DFT results

rock-salt MgO with 4 Be for Mg in 16 formula units, one quasi-random cell, (111) film clamped to the lattice of VN, space group P1, pseudocubic axes a ≤ b ≤ c, single domain at 0 K and fixed strain by DFT-LDA (remark: not checked against measurements; for one orientation of the dopants; r2SCAN+rVV10 misses the rise in permittivity seen in real (Be,Mg)O films) => permittivity between fields of ±1 MV/cm (normal to the film) 10.4, polarization induced by 1 MV/cm (normal to the film, in the stiffer sense) 0.83 μC/cm², energy density stored at 1 MV/cm (normal to the film, in the stiffer sense) 0.41 J/cm³
the gas-phase reaction Al(MeCp)Cl2 → Al(MeCp)Cl + Cl by a collision-limit estimate on ωB97M(2)//PBE0-D3(BJ) with Lindemann falloff (remark: not checked against measurements) => log10 of an upper bound on the rate constant in s⁻¹ (300 °C, in 100 Pa of N2) -26.1
Ru(0001) with 4.0×10¹⁴ cm⁻² F adsorbed on the terrace, etch step *RuF4 + *F → RuF5(g) (the Ru is an adatom, and takes F from the terrace), 1.01 nm² cell by RPBE//r2SCAN+rVV10 (remark: not checked against measurements; the open-shell product is less sure) => desorption energy of the gaseous product 2.48 eV, desorption energy of the gaseous product (from its lowest adsorbed form found) 2.58 eV
the aqueous cleavage of the Si-N bond of Si(NH2)2F-NHSiH3 (a cluster model of silicon nitride) by OH⁻, 3 further explicit waters, etchant at 1 mol/L, associative path by PBE0-D3(BJ)/SMD//B3LYP-D4 (remark: this method missed its lab check; ωB97M-V's Si-N barriers are far below those from measured etch rates) => Gibbs energy barrier at 25 °C (largest rise from the reactants or any minimum reached first) 53.9 kJ/mol, log10 of the Eyring rate per bond in s⁻¹ (25 °C, 1 mol/L of etchant) 3.4